Mo2S3Te, two-dimensional crystal, -1.5% biaxial strain in its plane by DFT (PBE) => electron affinity 3.8 eV